clean (110) surface of molybdenum, surface Mo atom (bonded to 10 Mo, and to 2 C of the adsorbate; 0.2 Å above the adsorbate-free surface's top heavy atom; one of 2 alike) beside intact adsorbed MgCp2, surface concentration Γ = 0.89 nm⁻² by PBEsol ΔSCF on r2SCAN+rVV10 geometries (remark: its lab check passed, but had no case like this; partly dissociated, with a bond stretched by over 18%) -> Mo 3d5/2 binding energy (referenced to the Fermi level, calibrated to one measured line) 227.81 eV, Mo 3d5/2 binding energy shift relative to the substrate peak -0.09 eV